Simulation summary

| crystal | space group | system | theory | d_NN(Mn) in the bulk [Å] | net charge on the manganese atom from Löwdin population analysis, in the bulk [e] |
|---|---|---|---|---|---|
| Ta | Im-3m | Ta-site Mn impurity at the screw dislocation (b = 1/2⟨111⟩), Burgers vector 1/2⟨111⟩, line along ⟨111⟩, one defect per 8.5 Å of line | PBEsol | 2.74 | 0.34 |